Computed values

The reaction Hf* + Cl* + CH3COOH(g) → Hf(CH3COO)* + HCl(g) at a top Hf atom (originally bonded to 4 O and 3 Cl) on chlorinated m-HfO2(-111), Cl areal density 9.2 × 10¹⁴ cm⁻² (1.31 nm² cell) was studied in HSE06-D3(BJ)//r²SCAN+rVV10 (remark: not checked against measurements; includes the strain of a crowded layer; may include a rearrangement of the surface), where its reaction energy of ligand uptake equals -0.73 eV. The reaction Ni* + HCOOH(g) → Ni(HCOO)* + 0.5 H2(g) at the added Ni atom (originally bonded to 3 Ni) on Ni(111) with an adatom (1.30 nm² cell) was studied in RPBE//r²SCAN+rVV10 (remark: not checked against measurements), where its reaction energy of ligand uptake equals -0.67 eV. Within HSE06-D3(BJ)//r²SCAN+rVV10, the reaction Hf* + pyridine(g) → Hf(py)* (py = pyridine) at a top Hf atom (originally bonded to 6 F; already out on the surface, 6.3 Å from its lattice site) on surface-fluorinated monoclinic HfO2(-111) (F coverage: 18.3 atoms/nm²) (in a rebuilt form of the surface, 1.31 nm² cell) (remark: not checked against measurements; the surface has many rebuilt forms, and lower ones may exist; the surface is metastable, as it has a lower form) is found to have a reaction energy of ligand uptake of -1.75 eV. The reaction Ba(CO)* + CO(g) → Ba(CO)2* at a top Ba atom (originally bonded to 7 F) on BaF2(111) surface (1.48 nm² cell) was studied in rev-vdW-DF2//r²SCAN+rVV10 (remark: not checked against measurements; a state may be metastable), where its reaction energy of ligand uptake equals -0.10 eV. Within ωB97M-V//r²SCAN+rVV10, the reaction Ga* + F* + CH3OH(g) → Ga(OCH3)* + HF(g) at a top Ga atom (originally bonded to 3 N and 3 F) on GaN(0001) with F:Ga(top) = 3:4 (1.40 nm² cell) (remark: not checked against measurements; the polar slab has an unscreened field) is found to have a reaction energy of ligand uptake of -0.27 eV. The reaction Ca(tfac)* + Htfac(g) → Ca(tfac)2* + H* (on O) (tfac = trifluoroacetylacetonate) at a top Ca atom (originally bonded to 5 O) on bare CaO(100) (1.37 nm² cell) was studied in ωB97M-V//r²SCAN+rVV10 (remark: not checked against measurements), where its reaction energy of ligand uptake equals -2.61 eV. Within ωB97M-V//r²SCAN+rVV10, the reaction Cd(acac)* + F* + Hacac(g) → Cd(acac)2* + HF(g) at a top Cd atom (originally bonded to 7 F) on CdF2(111) surface (1.50 nm² cell) (remark: not checked against measurements) is found to have a reaction energy of ligand uptake of 0.04 eV. The reaction Ga(NMe2)* + F* + HNMe2(g) → Ga(NMe2)2* + HF(g) at the added Ga atom (originally bonded to 6 F) on GaF3(01-12) plus one GaF3 unit (2.01 nm² cell) was studied in ωB97M-V//r²SCAN+rVV10 (remark: not checked against measurements; a state may be metastable), where its reaction energy of ligand uptake equals -0.34 eV. The reaction Hf(NMe2)2* + F* + HNMe2(g) → Hf(NMe2)3* + HF(g) at a top Hf atom (originally bonded to 6 F) on amorphous HfOF2 (1.39 nm² cell) was studied in r²SCAN+rVV10 (remark: not checked against measurements; one site of one small amorphous model), where its reaction energy of ligand uptake equals 1.20 eV. The reaction Sn(CF3COO)3* + F* + CF3COOH(g) → Sn(CF3COO)4* + HF(g) at a top Sn atom (originally bonded to 5 O and 1 F) on rutile SnO2(110) fluorinated to a coverage of 9.3 F atoms/nm² (1.29 nm² cell) was studied in r²SCAN+rVV10 (remark: not checked against measurements; a state may be metastable; sensitive to the slab's thickness), where its reaction energy of ligand uptake equals 1.30 eV. The reaction AlCl3* + NMe3(g) → AlCl3(NMe3)* at a top Al atom (originally bonded to 3 O) on clean α-Al2O3(0001) (1.37 nm² cell) was studied in HSE06-D3(BJ)//r²SCAN+rVV10 (remark: not checked against measurements; a state may be metastable), where its reaction energy of ligand uptake equals 1.30 eV. Within RPBE//r²SCAN+rVV10, the reaction Al(CH3COO)* + F* + CH3COOH(g) → Al(CH3COO)2* + HF(g) at a top Al atom (originally bonded to 5 F) on α-AlF3(01-12) at its fivefold-coordinated site (1.92 nm² cell) (remark: not checked against measurements; a state may be metastable) is found to have a reaction energy of ligand uptake of 1.07 eV. The reaction Y* + CH3COOH(g) → Y(CH3COO)* + H* (on O) at a top Y atom (originally bonded to 5 O) on clean bixbyite Y2O3(111) (1.94 nm² cell) was studied in rev-vdW-DF2//r²SCAN+rVV10 (remark: not checked against measurements; a state may be metastable), where its reaction energy of ligand uptake equals -2.55 eV. The reaction PdI* + Cl* + HI(g) → PdI2* + HCl(g) at a top Pd atom (originally bonded to 4 Cl) on α-PdCl2(110) surface (1.55 nm² cell) was studied in RPBE//r²SCAN+rVV10 (remark: not checked against measurements), where its reaction energy of ligand uptake equals -0.67 eV. The reaction ScBr* + F* + SiBr4(g) → ScBr2* + SiFBr3(g) at a top Sc atom (originally bonded to 6 F) on ScF3(100) at its sixfold site (1.62 nm² cell) was studied in RPBE//r²SCAN+rVV10 (remark: not checked against measurements), where its reaction energy of ligand uptake equals 0.19 eV. Within rev-vdW-DF2//r²SCAN+rVV10, the reaction Ni(PMe3)* + PMe3(g) → Ni(PMe3)2* at a top Ni atom (originally bonded to 5 F) on NiF2(110) surface (1.20 nm² cell) (remark: not checked against measurements; its electronic state is in doubt) is found to have a reaction energy of ligand uptake of -0.62 eV. The reaction Ti(OiPr)3* + iPrOH(g) → Ti(OiPr)4* + H* (on O) at a top Ti atom (originally bonded to 5 O) on bare rutile-phase TiO2(110) slab (1.15 nm² cell) was studied in rev-vdW-DF2//r²SCAN+rVV10 (remark: not checked against measurements; a state may be metastable; crowded by its periodic images; sensitive to the slab's thickness), where its reaction energy of ligand uptake equals -0.36 eV. Within rev-vdW-DF2//r²SCAN+rVV10, the reaction Zr* + N2H4(g) → Zr(N2H4)* at a top Zr atom (originally bonded to 6 F) on beta-ZrF4 (100) (1.54 nm² cell) (remark: not checked against measurements; a state may be metastable) is found to have a reaction energy of ligand uptake of -1.72 eV. The reaction Hf(NH2)2* + F* + NH3(g) → Hf(NH2)3* + HF(g) at a top Hf atom (originally bonded to 6 F) on HfF4(100) (1.52 nm² cell) was studied in HSE06-D3(BJ)//r²SCAN+rVV10 (remark: not checked against measurements), where its reaction energy of ligand uptake equals 0.82 eV. The reaction La* + Cl* + NH3(g) → La(NH2)* + HCl(g) at a top La atom (originally bonded to 8 Cl) on LaCl3(10-10) (1.96 nm² cell) was studied in ωB97M-V//r²SCAN+rVV10 (remark: not checked against measurements), where its reaction energy of ligand uptake equals 1.24 eV. The reaction Sc(OCH3)* + CH3OH(g) → Sc(OCH3)2* + H* (on O) at a top Sc atom (originally bonded to 5 O) on clean bixbyite Sc2O3(111) (1.67 nm² cell) was studied in HSE06-D3(BJ)//r²SCAN+rVV10 (remark: not checked against measurements; a state may be metastable), where its reaction energy of ligand uptake equals -1.35 eV. The reaction CaI* + F* + HI(g) → CaI2* + HF(g) at a top Ca atom (originally bonded to 7 F) on CaF2(111) (1.52 nm² cell) was studied in HSE06-D3(BJ)//r²SCAN+rVV10 (remark: not checked against measurements; a state may be metastable), where its reaction energy of ligand uptake equals -0.27 eV. Within rev-vdW-DF2//r²SCAN+rVV10, the reaction Sr(py)* + pyridine(g) → Sr(py)2* (py = pyridine) at a top Sr atom (originally bonded to 7 F) on SrF2(111) surface (1.29 nm² cell) (remark: not checked against measurements; a state may be metastable; crowded by its periodic images) is found to have a reaction energy of ligand uptake of -0.23 eV. The reaction Mg(acnac)* + F* + Hacnac(g) → Mg(acnac)2* + HF(g) (acnac = 4-iminopent-2-en-2-olate) at a top Mg atom (originally bonded to 5 F) on MgF2(110) (1.58 nm² cell) was studied in RPBE//r²SCAN+rVV10 (remark: not checked against measurements; a state may be metastable), where its reaction energy of ligand uptake equals 2.62 eV.